Simulation summary

Q: What does DFT (r2SCAN) give for interstitial H at the metastable form of the coincidence interface of Al-terminated θ-CuAl2(001) with Ta-terminated WC-type TaN(0001) (ground-state solute site, one solute per 1.08 nm² of interface, lattice-matched at 3:15 surface cells with a 15° twist, TaN strained by 0.1% and -3.7%) (remark: an idealized interface, with no sites tried inside the TaN; the clean interface may be only metastable)?
A: The minimum H-Ta distance from the solute is 1.93 Å, the minimum H-Al distance from the solute is 2.16 Å, the minimum H-Cu distance from the solute is 2.41 Å and the Voronoi volume VV of solute H is 9.1 Å^3.